We ran r²SCAN on orthorhombic ErPdP [Pnma] and found that its mean Bader charge (Er) is 1.67 e, its mean Bader charge (Pd) is -0.49 e and its mean Bader charge (P) is -1.18 e. We ran r2SCAN+rVV10 on rhombohedral Na2PtBr6 [R-3] and found that its mean Bader charge (Na) is 0.87 e, its mean Bader charge (Pt) is 0.66 e and its mean Bader charge (Br) is -0.40 e.